Simulation summary

Hg5ZnS4TeSe (Pm) (at 2 GPa) was studied in DFT (r2SCAN), where its unit cell dimension a equals 5.951 Å, its unit cell dimension b equals 4.159 Å, its lattice parameter c equals 12.63 Å, its ρ_calc equals 7.453 g/cm^3, its mean nearest-neighbour (NN) spacing equals 2.505 Å and its shortest bond length from Se to its first coordination sphere equals 2.413 Å.
Within r2SCAN+SOC, MoCo (#221) (in the TiCo lattice) is found to have a mean density of states in a window of roughly ±0.2 eV centred on E_F of 0.778 states/eV per atom, a highest spin moment of any atom of 1.792 μB and a largest single-atom μ_orb (magnitude) of 0.063 μB.
ScTiP2 (P4/mmm) was studied in OFR2, where its atomic volume equals 16.8 Å3/atom.
CuZr (Pm-3m) (+4.5% uniaxial strain along [111]) was studied in WC, where its mean density of states in a window of roughly ±0.2 eV centred on E_F equals 1.380 states/eV per atom, its Fermi-surface average of v_F equals 2.972 10⁵ m/s, its energy relative to the unstrained structure equals 13.02 meV per atom and its axial stress under uniaxial loading (tensile positive) equals 5.095 GPa.
rutile HfO₂ (#136) was studied in DFT-PBEsol (remark: doubtful; without LO-TO splitting), where its top zone-centre optical mode equals 799 cm⁻¹. Experimentally, HfO2 (monoclinic, P21/c) has a highest zone-centre phonon of 774 cm⁻¹ (highest Raman-active mode, Raman spectroscopy).
Within MACE-MPA-0 (machine-learned potential), NbFePd₄ (#65) is found to have an atomic volume of 15.1 Å3/atom.
Y₂GdScS₆ (#12) was studied in SevenNet-0 (machine-learned potential), where its arithmetic mean of the Voigt and Reuss shear moduli equals 28.78 GPa, its aggregate Young's modulus Y (VRH) equals 75.45 GPa, its Poisson's ratio (Voigt–Reuss–Hill average) equals 0.311, its polycrystalline longitudinal sound velocity equals 4.975 km/s, its polycrystalline transverse sound velocity equals 2.607 km/s and its elastic Debye temperature θ_D equals 307.8 K.
Within DFT-PBEsol, MnTiF₆ (#225) (biaxial ε_∥ = -1.5%, (111) plane) (remark: doubtful) is found to have an electron effective mass m* of 2.48 m0.
Within DFT-PBEsol, BaTa₇O₉ (#123) (remark: without LO-TO splitting) is found to have a top zone-centre optical mode of 582 cm⁻¹.
Within DFT-PBEsol, CrFe₂Ni₅ (#139) (biaxial ε_∥ = -2%, (001) plane) (remark: doubtful) is found to have a perpendicular strain ε_⊥ along the (001) normal of 1.994 %.
ScTi₃Bi₂P₂ (#156) (ordered, space group P3m1, 24% unlike pairs) was studied in DFT (r2SCAN) (remark: doubtful: a label or description may not fit the structure that was computed), where its mean density of states in a window of roughly ±0.4 eV centred on E_F equals 0.623 states/eV per atom.
Al₂B₆N₅P₃ (#156) (+2% [11̄00] uniaxial strain) was studied in DFT-PBEsol, where its atomic volume equals 9.3 Å3/atom.
Within optB88-vdW, cubic BaTiO3 (Pm-3m) (at 12 GPa) is found to have a calculated E_g of 1.84 eV. As measured, BaTiO3 (Pm-3m) at ambient pressure has a band gap of 3.41 eV (thermal gap from high-temperature equilibrium conductivity (above 600 C), conductivity minimum vs PO2).
FeWP2 (P-6m2) was studied in MACE-MPA-0 (machine-learned potential), where its bulk elastic modulus equals 243 GPa.
Within DFT-PBEsol, BaBiN3 (Pm-3m) (on the lattice of BaBiO3) is found to have a calculated E_g of 0.00 eV.
Within r2SCAN+D3(BJ), SnMo3SSe7 (Pm) is found to have a calculated E_g of 0.00 eV.
Within BEEF-vdW, CsKTeF₆ (#149) is found to have a strong-absorption onset (α = 10 μm⁻¹) of 4.321 eV, a spectral reflectance at 589 nm of 5.165 %, a RI at 589 nm of 1.588, an optical extinction coefficient at a wavelength of 589 nm of 0.000, a RI at 193 nm of 1.781 and an optical extinction coefficient at a wavelength of 193 nm of 0.082.
pre-perovskite PbTiO3 (I4/m) was studied in DFT (r2SCAN), where its calculated direct gap E_g,dir equals 2.616 eV.
Within optB88-vdW, ordered Ru₃Al₂Si₀.₅Ge₀.₅ (#12) (+1% [100] uniaxial strain) is found to have a mean density of states in a window of roughly ±0.4 eV centred on E_F of 0.566 states/eV per atom.
Within DFT (r2SCAN), r-TiAl₂ (biaxial ε_∥ = -2.4%, (100) plane) is found to have a calculated E_g of 0.00 eV.
Ag2CdSnTeS2Se (Cm) was studied in DFT-PBEsol, where its atomic volume equals 26.6 Å3/atom.
Fe₅GaSi₂ (#139) was studied in PBEsol+SOC, where its mean density of states in a window of roughly ±0.2 eV centred on E_F equals 0.467 states/eV per atom, its highest spin moment of any atom equals 2.287 μB and its largest single-atom μ_orb (magnitude) equals 0.046 μB.
Within hybrid DFT (HSE06), InN (#216) (pressure: 15 GPa) is found to have a calculated E_g of 0.84 eV. Experiment gives InN (zincblende, F-43m) at ambient pressure a band gap of 0.61 eV (direct).
MnFe3PtPd (Pmm2) was studied in PBEsol+DMFT, where its maximum long-time d-shell magnetic moment in the paramagnetic phase equals 2.606 μB and its max. instantaneous d moment equals 3.102 μB.
Within DFT-PBEsol, TiPt₉Cu₂ (#139) (ordered, space group I4/mmm, 67% unlike pairs) is found to have an atomic volume of 14.4 Å3/atom.
Sr₂Au₂Bi (#65) was studied in hybrid DFT (HSE06), where its mean density of states in a window of roughly ±0.2 eV centred on E_F equals 0.238 states/eV per atom.
Within hybrid DFT (HSE06), Ba₂TiSnO₆ (#123) is found to have a calculated direct gap E_g,dir of 3.513 eV.
Within SevenNet-0 (machine-learned potential), FeAl₂B₂ (#127) is found to have a min. optical phonon freq. at Γ (imag. as negative) of 163.2 cm⁻¹.
VCrB₄ (#51) was studied in r2SCAN+rVV10, where its atomic volume equals 7.8 Å3/atom.
YPdGeSi (#63) was studied in PET-OMat-S (machine-learned potential) (remark: without LO-TO splitting), where its top zone-centre optical mode equals 318 cm⁻¹.
YRu (#194) was studied in PET-OMAD-S (machine-learned potential), where its bulk elastic modulus equals 110 GPa.
9R-BaRuO3 (R-3m) (+1.5% uniaxial strain along [1-100]) was studied in DFT (LDA), where its mean density of states in a window of roughly ±0.4 eV centred on E_F equals 0.608 states/eV per atom.